{"compound": "indium zinc oxide (amorphous, 1 In per 2 Zn)", "system": "O atom (neighbours Zn at 1.97 Å (which has 4 O), In at 2.07 Å (5 O), Zn at 2.10 Å (5 O), Zn at 2.41 Å (4 O); 2.37 Å from the defect) at an O vacancy (charge +2; the missing O was bonded to 2 In and 2 Zn; nearest metals Zn at 2.3 Å, Zn at 2.3 Å, In at 2.7 Å, In at 3.0 Å and Zn at 3.0 Å)", "method": "LAK ΔSCF on r2SCAN geometries", "remark": "not checked against measurements; a learned potential made the glass; without the cell's charged background, about 0.2 eV higher per unit of positive charge", "core-level O 1s binding-energy shift (relative to its element's mean in the defect-free film) [eV]": 0.25}
{"compound": "Cu(111) (clean surface)", "system": "O atom (bonded to C; one of 3 alike) of intact adsorbed Co(CO)3(NO), surface coverage 1.14 nm⁻²", "method": "PBEsol ΔSCF on r2SCAN+rVV10 geometries", "remark": "not checked against measurements", "core-level O 1s binding-energy shift (relative to O bonded to C in gaseous Co(CO)3(NO), after adding the adsorbate-free surface's work function) [eV]": -2.78}
{"compound": "clean (0001) surface of β-Si3N4", "system": "O atom (in C12H9Co2O6; bonded to C, and to Si of the surface; O-C 1.32 Å, O-surface Si 1.69 Å; one of 2 alike) of reacted dicobalt hexacarbonyl tert-butylacetylene (split into C12H9Co2O6 (on N and Si) and H (on N)), surface coverage 0.67 nm⁻²", "method": "HSE06 ΔSCF on r2SCAN+rVV10 geometries", "remark": "not checked against measurements; the surface is metastable, as it has a lower form; other products may be lower", "core-level O 1s binding-energy shift (relative to O bonded to C in gaseous CCTBA) [eV]": -1.74}
{"compound": "amorphous 4:1:1 indium-gallium-zinc oxide", "system": "O atom (neighbours In at 2.09 Å (which has 4 O), In at 2.14 Å (5 O), In at 2.19 Å (5 O), In at 2.29 Å (6 O); 2.28 Å from the defect) at an O vacancy (charge +2; the missing O was bonded to 4 In; nearest metals In at 2.2 Å, In at 2.4 Å, In at 2.5 Å, In at 2.7 Å and In at 3.6 Å)", "method": "LAK ΔSCF on r2SCAN geometries", "remark": "not checked against measurements; a learned potential made the glass; without the cell's charged background, about 0.2 eV higher per unit of positive charge", "core-level O 1s binding-energy shift (relative to its element's mean in the defect-free film) [eV]": 1.01}
{"compound": "indium gallium oxide (amorphous, 3 In per 1 Ga)", "system": "O atom (neighbours Ga at 1.86 Å (which has 5 O), In at 2.19 Å (6 O), In at 2.23 Å (4 O), In at 2.24 Å (6 O); 3.26 Å from the defect) at an O vacancy holding one H (charge -1; as H on metal; the missing O was bonded to 4 In; nearest metals In at 2.0 Å, In at 2.3 Å, In at 2.3 Å, In at 2.3 Å and In at 3.6 Å)", "method": "HSE06 ΔSCF on r2SCAN geometries", "remark": "not checked against measurements; a learned potential made the glass; it may ionize in a larger cell; metals trap two of the electrons, and in HSE06 such forms are almost never as stable as charge +1; without the cell's charged background, about 0.2 eV higher per unit of positive charge", "core-level O 1s binding-energy shift (relative to its element's mean in the defect-free film) [eV]": -0.66}
{"compound": "pristine InP(110)", "system": "O atom (bonded to H and O) of intact adsorbed H2O2, surface coverage 0.68 nm⁻²", "method": "HSE06 ΔSCF on r2SCAN+rVV10 geometries", "remark": "not checked against measurements; at best metastable, as a reacted form is lower; less sure, as electrons probably drifted into a level that the hole pulls down", "core-level O 1s binding-energy shift (relative to O bonded to H and O in gaseous H2O2) [eV]": -2.75}
{"compound": "hydroxylated (0001) surface of hexagonal La2O3 with 10.0 OH groups per nm²", "system": "surface O atom (bonded to H and 2 La, and to Ti of the adsorbate; 0.1 Å above the adsorbate-free surface's top heavy atom) beside the adsorbed product of the step O-H* + Ti(NMe2)4 → O-Ti(NMe2)3* + HNMe2, surface coverage 0.83 nm⁻²", "method": "PBEsol ΔSCF on r2SCAN+rVV10 geometries", "remark": "its lab check passed, but had no case like this; one of several forms of this termination; the surface is metastable, as it has a lower form; the substrate's O line converged slowly; the product may have lower forms; a little less sure, as it converged slowly", "core-level O 1s binding-energy shift (relative to the substrate's own line) [eV]": 2.20}
{"compound": "SiO2 on (110)-oriented Si", "system": "O atom (bonded to 1 Si at 1.60 Å and 1 Sb at 1.94 Å with an angle of 149°; bonded to the added Sb; 1.9 Å into the amorphous SiO2 from the interface) at a Si dangling bond (backed by two O and one Si) with Sb in place of the Si (charge 0; 1.7 Å into the amorphous SiO2 from the interface) in a stack", "method": "r2SCAN ΔSCF on HSE06 geometries", "remark": "atoms' shifts narrowly missed their lab check; one small model of the interface", "core-level O 1s binding-energy shift (relative to the mean line inside the amorphous SiO2 without the defect) [eV]": -1.67}
{"compound": "amorphous 1:3:2 indium-gallium-zinc oxide", "system": "O atom (neighbours Ga at 1.85 Å (which has 4 O), Ga at 1.90 Å (4 O), Zn at 2.19 Å (5 O), Ga at 2.26 Å (5 O); 3.11 Å from the defect) at an O vacancy with one H 3.9 Å away (charge -1; as H on metal; the missing O was bonded to 1 Ga and 3 Zn; the metals nearest to the vacant site are Ga at 1.6 Å, Zn at 1.6 Å, Ga at 2.0 Å, Ga at 3.2 Å and Ga at 3.3 Å)", "method": "r2SCAN ΔSCF", "remark": "not checked against measurements; a learned potential made the glass; it may ionize in a larger cell; metals trap two of the electrons, and in HSE06 such forms are almost never as stable as charge +1; without the cell's charged background, about 0.2 eV higher per unit of positive charge", "core-level O 1s binding-energy shift (relative to its element's mean in the defect-free film) [eV]": -0.03}
{"compound": "clean NiSi(010) surface (indexed in Pnma with b as the shortest axis)", "system": "O atom (bonded to C; O-C 1.19 Å; one of 2 alike) of intact adsorbed dicobalt hexacarbonyl tert-butylacetylene, surface coverage 0.44 nm⁻²", "method": "RPBE ΔSCF on r2SCAN+rVV10 geometries", "remark": "not checked against measurements; the thin slab distorts; the surface is metastable, as it has a lower form; partly dissociated, with a bond stretched by over 18%; a bond of the surface opens", "core-level O 1s binding-energy shift (relative to O bonded to C in gaseous CCTBA, after adding the adsorbate-free surface's work function) [eV]": -4.00}
{"compound": "gallium zinc oxide (amorphous, 1 Ga per 5 Zn)", "system": "O atom (neighbours Zn at 1.97 Å (which has 4 O), Zn at 2.03 Å (4 O), Zn at 2.03 Å (4 O), Zn at 2.12 Å (4 O); 2.58 Å from the defect) at interstitial H (charge -1; as H on metal; nearest metals Zn at 1.5 Å, Zn at 2.0 Å, Zn at 2.7 Å, Zn at 2.8 Å and Zn at 3.0 Å)", "method": "HSE06 ΔSCF on r2SCAN geometries", "remark": "not checked against measurements; a learned potential made the glass; usually not the lowest form at this charge; without the cell's charged background, about 0.2 eV higher per unit of positive charge", "core-level O 1s binding-energy shift (relative to its element's mean in the defect-free film) [eV]": -0.62}
{"compound": "amorphous Al2O3 on amorphous InGa3Zn2O8", "system": "O atom (bonded to 1 Al at 1.74 Å, 1 Zn at 1.97 Å and 1 In at 2.18 Å; 3.1 Å from the defect's centre; 2.0 Å into the amorphous InGa3Zn2O8 from the interface) at an O vacancy with added S (charge 0; 0.6 Å into the amorphous Al2O3 from the interface) in a stack", "method": "HSE06 ΔSCF", "remark": "atoms' shifts narrowly missed their lab check; one small model of the interface; includes a wider rearrangement of the stack", "core-level O 1s binding-energy shift (relative to the mean line inside the amorphous InGa3Zn2O8 without the defect) [eV]": -0.35}
{"compound": "AlN (aluminum nitride)", "system": "O–Y defect pair (O_{N}–Y_{Al}), charge +1, atom: O with 3 Al at 1.89 to 1.92 Å and 1 Y at 2.19 Å, part of the defect", "method": "HSE06 ΔSCF on r2SCAN geometries", "remark": "such values missed their lab check", "core-level O 1s binding-energy shift (relative to O on N's site at charge +1) [eV]": -0.37}
{"compound": "amorphous 5:1:6 indium-gallium-zinc oxide", "system": "O atom (neighbours Zn at 2.00 Å (which has 4 O), Zn at 2.01 Å (4 O), In at 2.14 Å (6 O), In at 2.34 Å (6 O)), melt-quench model no. 6, without defects", "method": "r2SCAN ΔSCF", "remark": "not checked against measurements; a learned potential made the glass", "core-level O 1s binding-energy shift (relative to its element's mean in the defect-free film) [eV]": -0.04}
{"compound": "indium zinc oxide (amorphous, 1 In per 1 Zn)", "system": "O atom (neighbours Zn at 1.95 Å (which has 4 O), Zn at 1.99 Å (4 O), In at 2.11 Å (5 O), Zn at 2.21 Å (5 O); 3.24 Å from the defect) at an O vacancy holding one H (charge -1; as H on metal; the missing O was bonded to 1 In and 2 Zn; nearest metals Zn at 1.8 Å, In at 2.4 Å, Zn at 2.4 Å, In at 3.4 Å and Zn at 3.7 Å)", "method": "LAK ΔSCF on r2SCAN geometries", "remark": "not checked against measurements; a learned potential made the glass; it may ionize in a larger cell; metals trap two of the electrons, and in HSE06 such forms are almost never as stable as charge +1; without the cell's charged background, about 0.2 eV higher per unit of positive charge", "core-level O 1s binding-energy shift (relative to its element's mean in the defect-free film) [eV]": -0.37}
{"compound": "amorphous 2:3:1 indium-gallium-zinc oxide", "system": "O atom (neighbours Ga at 1.82 Å (which has 4 O), In at 2.13 Å (5 O), In at 2.15 Å (6 O); 3.06 Å from the defect) at interstitial H (charge -1; as H on metal; nearest metals In at 1.9 Å, In at 2.0 Å, Ga at 2.7 Å, In at 3.1 Å and Zn at 3.2 Å)", "method": "r2SCAN ΔSCF", "remark": "not checked against measurements; a learned potential made the glass; usually not the lowest form at this charge; includes a lasting rearrangement of the glass; without the cell's charged background, about 0.2 eV higher per unit of positive charge", "core-level O 1s binding-energy shift (relative to its element's mean in the defect-free film) [eV]": -0.28}